Within ωB97M(2)//PBE0-D3(BJ), the gas-phase reaction BiH2(NHMe) → BiH + MeNH2 (remark: not checked against measurements; spin-orbit coupling is treated only roughly) is found to have a ΔH(298 K) of reaction of -18.7 kJ/mol.
An O atom (bonded to 2 In and 2 Zn; 2.96 Å from the defect) at interstitial H (charge -1; as a hydroxyl; nearest metals Zn at 2.3 Å, Zn at 2.4 Å, Zn at 2.5 Å, In at 2.8 Å and Zn at 3.0 Å) in amorphous In-Zn oxide (In:Zn = 1:2) was studied in HSE06 on r2SCAN geometries (remark: such values missed their lab check; a learned potential made the glass; metals trap two of the electrons, and in HSE06 such forms are almost never as stable as charge +1), where its ¹⁷O C_Q equals 3.46 MHz.
An O atom (neighbours In at 2.11 Å (which has 6 O), In at 2.13 Å (6 O), In at 2.19 Å (6 O), In at 2.37 Å (6 O)) in In-Ga-Zn oxide (amorphous, 3:1:1 metal atomic ratio) (defect-free, quenched sample 3, 1 eV broadening, energy scale calibrated to ZnO's measured peak) was studied in LAK with a full core hole on r2SCAN geometries (remark: not checked against measurements; a learned potential made the glass), where its peak absorption cross section at the oxygen K edge (1st peak out of 4) equals 1.14 Mb, its O K-edge absorption cross section at the 2nd of 4 peaks equals 0.66 Mb, its σ_abs at the 3rd of 4 O K-edge peaks equals 0.63 Mb and its photoabsorption cross-section σ at O K-edge peak 4 of 4 equals 0.39 Mb.
C on N's site in wurtzite AlN in P63mc (charge +1, spin 1, about C1 symmetry, nucleus: Al with 3 N at 1.85 Å and 1 C at 2.15 Å, 2.15 Å from the atom with the most spin) was studied in HSE06, where its ²⁷Al nuclear quadrupole coupling constant (NQCC) equals 18.4 MHz, its EFG asymmetry (Vxx − Vyy)/Vzz equals 0.02, its net unpaired spin inside the atomic Voronoi polyhedron equals 0.073 electrons, its integrated s spin density inside the atomic PAW sphere equals -0.002 electrons, its p-orbital spin population in the atom's PAW sphere equals 0.027 electrons and its Nd↑ − Nd↓ in the atom's PAW sphere equals 0.018 electrons.